DFT results

When HfTa₂C₂ (space group R-3m, #166) is calculated with r2SCAN, the total magnetic moment per atom is 0.0 μB/atom.
When Ti₄Hg₄Zn₃ (space group I4/mmm, #139) is calculated with r2SCAN, the total magnetic moment per atom is 0.0 μB/atom.
When AlMo₆S₈ (space group P1, #1) is calculated with PBEsol, the total magnetic moment per atom is 0.0 μB/atom.
We ran r2SCAN+rVV10 on La31YCTe23 (space group P1) and found that its total magnetic moment per atom is 0.0 μB/atom.